Computed values

According to r2SCAN meta-GGA, K2RuO3(OH)2 (P212121) has a magnetization M of 0.00 μB per atom.
According to r2SCAN meta-GGA, Mg2Ru2In (Cmmm) has a magnetization M of 0.00 μB per atom.
According to r2SCAN meta-GGA, triclinic SnCu₂KF₈ (#2) has a magnetization M of 0.08 μB per atom.
At the r2SCAN meta-GGA level, Ba2SnRuO6 (Fm-3m) shows a magnetization M of 0.00 μB per atom.
At the r2SCAN meta-GGA level, monoclinic Bi₂CuTi₈ (#12) shows a magnetization M of 0.00 μB per atom.
At the r2SCAN meta-GGA level, tetragonal HfYSi (#129) shows a magnetization M of 0.01 μB per atom.
At the r2SCAN meta-GGA level, FeNi14Zn (Amm2) shows a magnetization M of 0.78 μB per atom.
At the r2SCAN meta-GGA level, cubic Al₂MnTa₃C (#227) shows a magnetization M of 0.32 μB per atom.
According to r2SCAN+U+rVV10, Na2BaMnI6 (R3) has a magnetization M of 0.00 μB per atom.
According to r2SCAN+U, trigonal Tc₂FeBa₃O₉ (#164) has a magnetization M of 0.00 μB per atom.
According to r2SCAN meta-GGA, orthorhombic CuLa₃Si₂ (#62) has a magnetization M of 0.31 μB per atom.
At the r2SCAN meta-GGA level, tetragonal Pd₆MnY (#123) shows a magnetization M of 0.00 μB per atom.
At the r2SCAN+U level, monoclinic V₄LaCa₃O₁₂ (#6) shows a magnetization M of 0.00 μB per atom.
At the r2SCAN+U level, monoclinic VScZnO₄ (#12) shows a magnetization M of 0.00 μB per atom.
At the r2SCAN+U level, monoclinic Fe₃TeO₈ (#3) shows a magnetization M of 0.33 μB per atom.
At the r2SCAN meta-GGA level, Ni5Pd5Pt2 (C2/m) shows a magnetization M of 0.57 μB per atom.
According to r2SCAN meta-GGA, monoclinic MnY₂O₂Se₂ (#12) has a magnetization M of 0.00 μB per atom.
At the r2SCAN meta-GGA level, cubic CdNi₄Y (#216) shows a magnetization M of 0.10 μB per atom.
At the r2SCAN+U level, CuCoAlO4 (P4122) shows a magnetization M of 0.00 μB per atom.
At the r2SCAN meta-GGA level, Ca2MgZnN (P4/mmm) shows a magnetization M of 0.00 μB per atom.
According to r2SCAN+U, olivine lithium manganese arsenate has a magnetization M of 0.00 μB per atom.
According to r2SCAN meta-GGA, L10 CuNi (#123) has a magnetization M of 0.18 μB per atom.
According to r2SCAN+U, cubic PaFeSr₂O₆ (#225) has a magnetization M of 0.00 μB per atom.
At the r2SCAN meta-GGA level, monoclinic Pt₂Pd₅Fe₅ (#12) shows a magnetization M of 1.51 μB per atom.